Calculated properties

a-InZnO (In:Zn = 2:1), In atom (bonded to 5 O; 3.95 Å from the defect) at interstitial H (charge -1; as H on metal; nearest metals Zn at 1.7 Å, In at 2.1 Å, In at 3.0 Å, Zn at 3.3 Å and In at 3.9 Å)
functional: r²SCAN
remark: such values missed their lab check, which had only other elements; a learned potential made the glass; usually not the lowest form at this charge
indium-115 quadrupolar coupling C_Q: 174 MHz
EFG asymmetry parameter η: 0.72

a-InGaO (In:Ga = 1:1), In atom (bonded to 5 O at 2.03 to 2.29 Å), no defects, quench #5
functional: LAK on r2SCAN geometries
remark: such values missed their lab check, which had only other elements; a learned potential made the glass
indium-115 quadrupolar coupling C_Q: 205 MHz

a-In–Ga–Zn–O with cation ratio In:Ga:Zn = 4:1:1, In atom (bonded to 6 O at 2.14 to 2.48 Å), no defects, quench #7
functional: r2SCAN with semicore states
remark: such values missed their lab check, which had only other elements; a learned potential made the glass
indium-115 quadrupolar coupling C_Q: 208 MHz

amorphous In-Ga-Zn oxide (In:Ga:Zn = 3:1:1), In atom (with a share of the trapped electrons; neighbours O at 2.13, 2.19, 2.19 and 2.22 Å; nearest metal In at 3.01 Å; 1.68 Å from the defect) at an O vacancy (charge 0; the missing O was bonded to 3 In; nearest metals In at 1.7 Å, In at 1.9 Å, In at 2.0 Å, In at 3.6 Å and Zn at 3.7 Å)
functional: HSE06 on r2SCAN geometries
remark: such values missed their lab check, which had only other elements; a learned potential made the glass
indium-115 quadrupolar coupling C_Q: -182 MHz
EFG asymmetry parameter η: 0.22

amorphous In-Ga-Zn oxide (In:Ga:Zn = 3:2:1), In atom (bonded to 5 O; 2.65 Å from the defect) at interstitial H (charge -1; as a hydroxyl; nearest metals Ga at 2.3 Å, In at 2.5 Å, Ga at 2.5 Å, In at 2.6 Å and In at 2.9 Å)
functional: r²SCAN
remark: such values missed their lab check, which had only other elements; a learned potential made the glass; metals trap two of the electrons, and in HSE06 such forms are almost never as stable as charge +1; includes a lasting rearrangement of the glass
indium-115 quadrupolar coupling C_Q: 162 MHz
EFG asymmetry parameter η: 0.72

a-InGaO (In:Ga = 3:1), In atom (bonded to 6 O at 2.12 to 2.39 Å), no defects, quench #5
functional: LAK on r2SCAN geometries
remark: such values missed their lab check, which had only other elements; a learned potential made the glass; the sign means little, as η is near 1
indium-115 quadrupolar coupling C_Q: 197 MHz

a-InZnO (In:Zn = 1:2), In atom (bonded to 6 O at 2.16 to 2.51 Å), no defects, quench #3
functional: r2SCAN with semicore states
remark: such values missed their lab check, which had only other elements; a learned potential made the glass
indium-115 quadrupolar coupling C_Q: 196 MHz

a-In–Ga–Zn–O with cation ratio In:Ga:Zn = 2:1:2, In atom (bonded to 5 O; 3.42 Å from the defect) at an O vacancy holding one H (charge +1; as H on metal; the missing O was bonded to 1 Ga and 3 Zn; nearest metals Zn at 2.0 Å, Zn at 2.2 Å, Ga at 2.3 Å, Zn at 2.7 Å and Zn at 3.3 Å)
functional: LAK on r2SCAN geometries
remark: such values missed their lab check, which had only other elements; a learned potential made the glass
indium-115 quadrupolar coupling C_Q: 157 MHz

a-InGaO (In:Ga = 2:1), In atom (bonded to 6 O at 2.04 to 2.48 Å), no defects, quench #8
functional: r2SCAN with semicore states
remark: such values missed their lab check, which had only other elements; a learned potential made the glass
indium-115 quadrupolar coupling C_Q: -187 MHz

non-crystalline InGaZnO4, In atom (bonded to 6 O; 3.29 Å from the defect) at an O vacancy with one H 2.4 Å away (charge -1; as H on metal; the missing O was bonded to 3 In and 1 Ga; the metals nearest to the vacant site are Ga at 1.4 Å, In at 1.9 Å, In at 2.1 Å, In at 2.5 Å and Ga at 3.4 Å)
functional: LAK on r2SCAN geometries
remark: such values missed their lab check, which had only other elements; a learned potential made the glass; it may ionize in a larger cell; metals trap two of the electrons, and in HSE06 such forms are almost never as stable as charge +1
indium-115 quadrupolar coupling C_Q: 234 MHz

non-crystalline In2O3, In atom (bonded to 5 O at 2.07 to 2.26 Å), no defects, quench #5
functional: r2SCAN with semicore states
remark: such values missed their lab check, which had only other elements; a learned potential made the glass
indium-115 quadrupolar coupling C_Q: 308 MHz

amorphous In-Ga-Zn oxide (In:Ga:Zn = 2:3:1), In atom (bonded to 5 O; 2.07 Å from the defect) at an O vacancy (charge +2; the missing O was bonded to 2 In, 1 Ga and 1 Zn; nearest metals In at 2.1 Å, Ga at 2.2 Å, In at 2.3 Å, Zn at 2.6 Å and In at 3.2 Å)
functional: LAK on r2SCAN geometries
remark: such values missed their lab check, which had only other elements; a learned potential made the glass
indium-115 quadrupolar coupling C_Q: -204 MHz

a-In–Ga–Zn–O with cation ratio In:Ga:Zn = 2:1:3, In atom (bonded to 5 O; 3.77 Å from the defect) at interstitial H (charge +1; as a hydroxyl; nearest metals Zn at 2.4 Å, Zn at 2.4 Å, In at 2.5 Å, In at 2.6 Å and In at 2.7 Å)
functional: r²SCAN
remark: such values missed their lab check, which had only other elements; a learned potential made the glass; the sign means little, as η is near 1
indium-115 quadrupolar coupling C_Q: -219 MHz
EFG asymmetry parameter η: 0.90

amorphous In-Ga-Zn oxide (In:Ga:Zn = 2:1:1), In atom (bonded to 6 O; 3.14 Å from the defect) at interstitial H (charge -1; as a hydroxyl; nearest metals Zn at 2.6 Å, In at 2.7 Å, In at 3.0 Å, In at 3.1 Å and In at 3.1 Å)
functional: LAK on r2SCAN geometries
remark: such values missed their lab check, which had only other elements; a learned potential made the glass; metals trap two of the electrons, and in HSE06 such forms are almost never as stable as charge +1; includes a lasting rearrangement of the glass; the sign means little, as η is near 1
indium-115 quadrupolar coupling C_Q: 136 MHz

a-In–Ga–Zn–O with cation ratio In:Ga:Zn = 10:1:1, In atom (bonded to 5 O; to 6 O without the defect; 2.80 Å from the defect) at interstitial H (charge +1; as a hydroxyl; nearest metals Zn at 2.5 Å, In at 2.8 Å, In at 2.9 Å, In at 2.9 Å and In at 3.0 Å)
functional: r²SCAN
remark: such values missed their lab check, which had only other elements; a learned potential made the glass
indium-115 quadrupolar coupling C_Q: 260 MHz
EFG asymmetry parameter η: 0.71

amorphous In-Zn oxide (In:Zn = 5:1), In atom (bonded to 6 O at 2.13 to 2.46 Å), defect-free, quenched sample 7
functional: r2SCAN with semicore states
remark: such values missed their lab check, which had only other elements; a learned potential made the glass
indium-115 quadrupolar coupling C_Q: 204 MHz

amorphous In-Ga-Zn oxide (In:Ga:Zn = 5:1:3), In atom (bonded to 5 O; 3.83 Å from the defect) at interstitial H (charge -1; as a hydroxyl; nearest metals Zn at 2.6 Å, In at 2.6 Å, Ga at 2.6 Å, Zn at 2.6 Å and Ga at 2.7 Å)
functional: LAK on r2SCAN geometries
remark: such values missed their lab check, which had only other elements; a learned potential made the glass; it may ionize in a larger cell; metals trap two of the electrons, and in HSE06 such forms are almost never as stable as charge +1; includes a lasting rearrangement of the glass
indium-115 quadrupolar coupling C_Q: 256 MHz

a-In–Ga–Zn–O with cation ratio In:Ga:Zn = 5:1:6, In atom (with a share of the trapped electrons; neighbours O at 2.11, 2.12 and 2.23 Å; H at 1.80 Å; nearest metal In at 2.99 Å; 1.53 Å from the defect) at an O vacancy holding one H (charge -1; as H on metal; the missing O was bonded to 4 In; nearest metals In at 1.5 Å, In at 2.1 Å, In at 2.2 Å, In at 2.5 Å and Zn at 3.7 Å)
functional: LAK on r2SCAN geometries
remark: such values missed their lab check, which had only other elements; a learned potential made the glass; it may ionize in a larger cell; metals trap two of the electrons, and in HSE06 such forms are almost never as stable as charge +1
indium-115 quadrupolar coupling C_Q: -142 MHz
EFG asymmetry parameter η: 0.89

a-InGaO (In:Ga = 1:5), In atom (bonded to 6 O; 3.70 Å from the defect) at an O vacancy holding one H (charge +1; as H on metal; the missing O was bonded to 1 In and 2 Ga; nearest metals Ga at 1.9 Å, Ga at 2.1 Å, In at 2.2 Å, Ga at 3.6 Å and Ga at 3.6 Å)
functional: r²SCAN
remark: such values missed their lab check, which had only other elements; a learned potential made the glass
indium-115 quadrupolar coupling C_Q: 236 MHz
EFG asymmetry parameter η: 0.63